DD-r2SCAN run on C (Fd-3m), Mg on C's site next to Sn on C's site, in its lowest form at each charge finished: relaxation volume (charge 0) = 22.4 Å³, slope of the formation energy with tensile biaxial strain in the (001) plane (charge 0) = -1172 meV/%, slope of the formation energy with tensile strain under uniaxial stress along [110] (charge 0, minimum over orientations) = -747 meV/%, slope of the formation energy with tensile strain under uniaxial stress along [110] (charge 0, maximum over orientations) = -413 meV/%
HISS run on 2H-molybdenum(IV) sulfide (P63/mmc), Re_Mo defect, net spin 0 μB at charge +1 and 1 μB at charge 0 (remark: such values missed their lab check) finished: emission width at 0 K (hole capture at charge 0) = 0.18 eV
rev-vdW-DF2 run on reaction MoH2Cp2* + O* → MoH2(cyclo[CCHCHCHCH])(Cp)* + OH* on Mo(321) precovered with 10.8 O per nm², 1.67 nm² cell (remark: this method missed its lab check on clean surfaces' barriers; an adsorbate's ring lies on the surface, and has nearly left its metal; an adsorbed state may be short-lived; it may split as it lands; the barrier may be far too high, as the path may not begin at the reactant's lowest pose) finished: activation barrier from the separately adsorbed reactants = 2.05 eV
optB88-vdW//rev-vdW-DF2 run on reaction HfCl4(g) + 8 SiH3Cl(g) → HfSi2(s) + 6 SiCl2(g) + 12 H2(g) (remark: this method missed its lab check, putting depositions too far uphill) finished: electronic reaction energy = 8.81 eV, reaction free energy with each gas at 1 bar (200 °C) = 2.97 eV, reaction free energy with each gas at 1 bar (300 °C) = 1.89 eV, reaction free energy with each gas at 1 bar (400 °C) = 0.80 eV
DD-RSH-CAM run on InAl3As4 (P-43m), Zr on In's site, an ordered alloy finished: distance from the Zr atom to its nearest neighbour, As (charge +1) = 2.58 Å, displacement of the Zr atom from the lattice site (charge +1) = 0.02 Å, distance from the Zr atom to its nearest neighbour, As (charge -1) = 2.62 Å, displacement of the Zr atom from the lattice site (charge -1) = 0.02 Å
r2SCAN+rVV10 run on amorphous SiO2 with 4.1 OH per nm², reaction O-H* + Ta(NMe2)5 → O-Ta(NMe2)4* + HNMe2 (first ligand exchange), 1.45 nm² cell (remark: one patch of a glass that a learned potential made) finished: highest occupied level of the slab (after the step, with any gaseous product gone, relative to vacuum) = -4.81 eV, lowest unoccupied level of the slab (after the step, with any gaseous product gone, relative to vacuum) = -1.48 eV, change in the cell's outward dipole (after the step, with any gaseous product gone, from the surface before the step) = 0.37 e Å
DFT-PBEsol run on Pd (Fm-3m), V on Pd's site at the 1/2⟨110⟩ edge dislocation, Burgers vector 1/2⟨110⟩, line along ⟨112⟩, glide plane (111), one defect per 9.5 Å of line finished: distance from V to its nearest atom (in the bulk) = 2.68 Å, Löwdin charge of V (in the bulk) = 0.45 e
TASK on r2SCAN geometries run on P-4m2 phase of Si3Ge with bismuth substituted for 3.12% of its germanium atoms (3.8×10²⁰ dopants per cm³), ordered alloy, periodic array of neutral dopants, at the undoped r2SCAN lattice, no spin-orbit coupling (remark: not checked against measurements) finished: dopant scattering potential for electrons (rms matrix element times cell volume, between states 0.57 Å⁻¹ apart and 0.21 eV from the band edge) = 83 eV Å³
RPBE//rev-vdW-DF2 run on Co(CH2CHCH2)(CO)3 adsorbed on (100)-oriented, Co/Si-terminated CoSi after prior adsorption of 2.6 CH2CHCH2 per nm², 1.56 nm² cell (remark: the same calculation in rev-vdW-DF2 missed its lab check on clean surfaces) finished: adsorption energy (negative if bound) = 1.28 eV
RPBE//r2SCAN+rVV10 run on bare Si(100), with buckled dimers (p(2×2)), reaction SiH3(NiPr2) → SiH3* + NiPr2* (dissociative adsorption), 1.18 nm² cell (remark: not checked against measurements; the path was followed in a higher electronic state) finished: reaction energy (from the separated reactants to the product) = -0.74 eV
PBEsol ΔSCF on r2SCAN+rVV10 geometries run on bare bixbyite In2O3(111), surface O atom (bonded to 2 In, and to Ti of the adsorbate; 0.1 Å below the adsorbate-free surface's top heavy atom) beside reacted TiCl4 (split into Cl3Ti (on In and O) and Cl (on In)), coverage 0.56 per nm² (remark: its lab check passed, but had no case like this; other products may be lower) finished: core-level O 1s binding energy (from the vacuum level of the adsorbate-free surface, calibrated to one measured line) = 535.67 eV, core-level O 1s binding-energy shift (relative to the substrate's own line) = 0.56 eV
DFT-HSE06 run on monoclinic gallia, Ca_Ga–Li_Ga, charge -2, spin 1/2, on the Ga site with 4 O at a mean 1.84 Å and the Ga site with 6 O at a mean 2.00 Å, about C1 symmetry, nucleus: O with 2 Ga at 1.78 to 1.84 Å and 1 Li at 1.84 Å, 2.66 Å from the atom with the most spin finished: principal ¹⁷O hyperfine value (smallest in size) = -2.53 MHz, principal ¹⁷O hyperfine value (middle in size) = -2.60 MHz, principal ¹⁷O hyperfine value (largest in size) = -29.3 MHz, core-polarization part of the isotropic ¹⁷O hyperfine coupling = 7.27 MHz
PBE0-D3(BJ)/SMD//B3LYP-D4 run on Ga–P bond cleavage in Ga(OH)2(H2O)-PH2 (a cluster model of GaP) by HF in aqueous solution, 3 further explicit waters, etchant at 1 mol/L, direct path with no adduct (remark: this method missed its lab check; the change with temperature is unreliable; the metal has fewer neighbors than in many solids, so may react far more easily than its film; the metal may hold too few waters; ωB97M-V's barriers on metals are below measured ones) finished: log10 of the Eyring rate per bond in s⁻¹ (80 °C, 1 mol/L of etchant) = 1.9
DFT-HSE06 run on Ga vacancy near the interface of coherently strained Al0.5Ga0.5N on GaN(0001), 6.2 Å into the GaN from interface 1, the Ga face, (0001), of GaN against Al0.5Ga0.5N, at a site bonded to 4 N (remark: one site in one model; a metastable level; the defect moves or rebonds away from this site; a broken-symmetry spin state; this method missed its lab check; includes rebonding) finished: vertical level above valence band of GaN (charge +2 to +1) = 1.99 eV, relaxation energy after the vertical transition (charge +2 to +1) = 1.04 eV, mass-weighted displacement ΔQ between the charge states (+2/+1) = 12.0 amu^½ Å
DFT-HSE06 run on C-type yttrium(III) oxide, F_O–F_O, charge +1, spin 1/2, about C1 symmetry, nucleus: O with 4 Y at 2.21 to 2.30 Å, 4.66 Å from the atom with the most spin (remark: this charge is never the stable one) finished: isotropic ¹⁷O hyperfine coupling a = -14.6 MHz, axial ¹⁷O hyperfine coupling b (A∥ = a + 2b) = -3.53 MHz, net spin on the atom (in its Voronoi cell) = 0.069 electrons, net s spin on the atom (in its PAW sphere) = 0.002 electrons, net p spin on the atom (in its PAW sphere) = 0.014 electrons
DFT-r2SCAN run on an O vacancy with added F near the interface of amorphous Al2O3 on amorphous SiO2, 0.5 Å into the amorphous SiO2 from interface 1 (remark: one site in one model; a metastable level in HSE06; includes a wider rearrangement of the stack; the same calculation in HSE06 missed its lab check) finished: transition level above valence band of amorphous Al2O3 (+1/0) = 3.97 eV, transition level above valence band of amorphous Al2O3 (0/-1) = 2.84 eV
ωB97X-D3(BJ) run on gaseous ScCl2(OtBu)⁻, doublet, anion of: (tert-butoxo)dichloroscandium finished: Hirshfeld charge on the Sc atom = 0.22 e, Hirshfeld charge on each Cl atom = -0.42 e, Hirshfeld charge on the tert-butoxo ligand = -0.39 e, Hirshfeld spin population on the Sc atom = 0.93, Hirshfeld spin population on each Cl atom = 0.02, Hirshfeld spin population on the tert-butoxo ligand = 0.03
DD-r2SCAN run on hexagonal La2O3 (P-3m1), Sr on La's site next to a vacancy of O, in its lowest form at each charge (remark: not checked against measurements) finished: relaxation volume (charge +1, Fermi level at the valence band top) = 0.8 Å³, relaxation volume (charge +1, Fermi level at the conduction band bottom) = 1.3 Å³, slope of the formation energy with tensile biaxial strain in the (001) plane (charge +1, Fermi level at the valence band top) = 1 meV/%, slope of the formation energy with tensile strain under uniaxial stress along [100] (charge +1, Fermi level at the valence band top) = 0 meV/%
RPBE run on Al6Re (Cmcm), off-center Cl on Al's site, the 8g Al site (remark: not checked against measurements; a lower pair with a displaced host atom isn't counted) finished: formation energy relative to that of Cl's most stable site (extreme Al-rich limit, where a native defect costs no energy) = 1.57 eV, formation energy relative to that of Cl's most stable site (extreme Re-rich limit, where a native defect costs no energy) = 0.36 eV, formation energy relative to that of Cl's most stable site (chemical potentials midway between their two extremes) = 0.56 eV
DFT-HSE06 run on aluminium nitride (AlN), B_Al–C_N, charge +2, spin 1/2, about Cs symmetry, nucleus: C with 1 N at 1.53 Å, 1 B at 1.54 Å and 2 Al at 2.33 Å, part of the defect and with the most spin finished: principal ¹³C hyperfine value (smallest in size) = 9.46 MHz, principal ¹³C hyperfine value (middle in size) = 11.6 MHz, principal ¹³C hyperfine value (largest in size) = 189 MHz, core-polarization part of the isotropic ¹³C hyperfine coupling = -68.7 MHz
rev-vdW-DF2//r2SCAN+rVV10 run on LaCl3 (10-10), ligand transfer Cl* + Hacac → acac* + HCl, which hands acac to a top La atom (originally bonded to 8 Cl), 1.96 nm² cell (remark: not checked against measurements) finished: adsorption energy before reaction (negative if bound) = -1.18 eV, reaction energy (from the separated reactants to the separated products) = -0.22 eV, reaction energy (from the separated reactants to the adsorbed products, before desorption) = -0.47 eV, desorption energy of the gaseous product = 0.25 eV
HSE06 ΔSCF on r2SCAN+rVV10 geometries run on (-111)-oriented monoclinic HfO2 after surface hydroxylation (2.3 × 10¹⁴ terminal and 2.3 × 10¹⁴ bridging OH groups/cm²), surface Hf atom (bonded to 6 O, and to N of the adsorbate; 1.8 Å below the adsorbate-free surface's top heavy atom) beside the adsorbed product of the step O-Zr(C5H5)(NMe2)2* + H2O → O-Zr(C5H5)(NMe2)(OH)* + HNMe2 (earlier: ZrCp(NMe2)3 binds at O-H and loses NMe2 as HNMe2), coverage 0.76 per nm² (remark: its lab check passed, but had no case like this; its calibration, in a metal, may not carry over; the product may have lower forms; less sure for a transition metal in a compound) finished: core-level Hf 4f7/2 binding energy (from the vacuum level of the adsorbate-free surface, calibrated to one measured line) = 21.34 eV
LAK on r2SCAN geometries run on amorphous oxide of In and Ga in the atomic ratio 3:1, O atom (bonded to 2 In and 1 Ga; 3.00 Å from the defect) at an O vacancy (charge 0; the missing O was bonded to 2 In and 1 Ga; nearest metals In at 1.6 Å, Ga at 1.6 Å, In at 2.3 Å, In at 3.2 Å and Ga at 3.5 Å) (remark: such values missed their lab check; a learned potential made the glass) finished: quadrupole coupling C_Q of ¹⁷O = 4.63 MHz
RPBE//rev-vdW-DF2 run on HCOO adsorbed on Ru(10-15) precovered with 1.2 dmpd per nm², 1.69 nm² cell, dmpd: 2,4-dimethylpentadienyl (remark: the same calculation in rev-vdW-DF2 missed its lab check on clean surfaces) finished: formation energy (against H2O(g), CH4(g) and H2(g)) = 0.88 eV
r2SCAN+rVV10 run on polar orthorhombic ZrO2 (space group Pca2_1) with 6.25% of the cations replaced by La and 6.25% by Ta, clamped to the polar phase's (001) plane at 0% biaxial strain, in its own lowest orientation, one quasi-random Zr28La2Ta2O64 cell (remark: not checked against measurements) finished: energy relative to the polar Pca21 film = 0.0 meV per formula unit
r2SCAN+rVV10 run on one rhodium atom adsorbed on a 1T-phase HfS2 monolayer finished: distance to the nearest S atom (at its lowest site) = 2.31 Å, height above the clean surface's outermost atom (at its lowest site) = 0.63 Å, Bader charge (at its lowest site) = 0.06 e, magnitude of its Hirshfeld spin moment (at its lowest site) = 0.71 μB
r2SCAN+rVV10 run on otherwise H-terminated Ge(110), reaction SbCl3(g) → SbCl2* + Cl* (dissociative adsorption) at two bonded surface atoms (bare Ge and bare Ge), 1.36 nm² cell (remark: this method missed its lab check on barriers; no saddle was found; the barrier from the intact adsorbed state is unknown) finished: activation barrier (from the start of the path) = 0.00 eV
HSE06 on r2SCAN geometries run on amorphous indium gallium zinc oxide with an atomic ratio of In:Ga:Zn = 3:2:1, Zn atom (bonded to 4 O; to 5 O without the defect; 3.80 Å from the defect) at an O vacancy holding one H (charge -1; as H on metal; the missing O was bonded to 1 In, 2 Ga and 1 Zn; nearest metals Ga at 1.8 Å, Ga at 2.2 Å, In at 2.5 Å, Ga at 3.0 Å and Zn at 3.2 Å) (remark: such values missed their lab check; a learned potential made the glass; it may ionize in a larger cell; metals trap two of the electrons, and in HSE06 such forms are almost never as stable as charge +1; includes a lasting rearrangement of the glass; the sign means little, as η is near 1) finished: quadrupole coupling C_Q of ⁶⁷Zn = 22.1 MHz
DFT-r2SCAN run on interstitial O at the Σ27 35.4° asymmetric GB (1 -4 1)/(-11 -4 5) in fcc Ir, site ranked 64 of 123 from the most stable by a learned potential, 1.06 solute atoms per nm² (remark: not checked against measurements) finished: segregation energy from its most stable site in bulk Ir (negative if bound) = -0.54 eV
optB88-vdW//rev-vdW-DF2 run on AlCl3 adsorbed on Al/Rh-terminated RhAl(110) precovered with 11.9 F per nm², 1.01 nm² cell (remark: the same calculation in rev-vdW-DF2 missed its lab check on clean surfaces; the surface itself rearranges; the layer rearranges into a lower form than its reference; an adsorbed state may be short-lived; it may split as it lands; may include a further rebuilding of the surface; it binds differently on the clean surface) finished: change in adsorption energy from the clean surface (positive if weaker) = 0.19 eV
DFT-HSE06 run on alpha-Al2O3 (R-3c), C on O's site next to C on O's site, charge 0, spin 1, about C1 symmetry, nucleus: O with 4 Al at 1.83 to 2.06 Å, 3.48 Å from the atom with the most spin finished: isotropic ¹⁷O hyperfine coupling a = -9.19 MHz, axial ¹⁷O hyperfine coupling b (A∥ = a + 2b) = -1.86 MHz, quadrupole coupling eQVzz/h of ¹⁷O = 2.02 MHz, field-gradient asymmetry η = 0.75, net spin on the atom (in its Voronoi cell) = 0.024 electrons, net s spin on the atom (in its PAW sphere) = 0.002 electrons
HSE06 on r2SCAN geometries run on amorphous indium gallium zinc oxide with an atomic ratio of In:Ga:Zn = 10:1:1, O atom (bonded to 3 In and 1 Ga; 2.55 Å from the defect) at an O vacancy with one H 3.3 Å away (charge -1; as H on metal; the missing O was bonded to 2 Ga and 1 Zn; the metals nearest to the vacant site are Ga at 1.6 Å, In at 2.0 Å, Ga at 2.2 Å, Zn at 3.3 Å and In at 3.7 Å) (remark: such values missed their lab check; a learned potential made the glass; it may ionize in a larger cell; metals trap two of the electrons, and in HSE06 such forms are almost never as stable as charge +1; includes a lasting rearrangement of the glass) finished: quadrupole coupling C_Q of ¹⁷O = 3.93 MHz